{"formula": "Ti3Mo2Cu5", "sg": "P3m1", "case": "at 10 GPa", "xc": "EAM (force field)", "V/N [Å3/atom]": 13.9}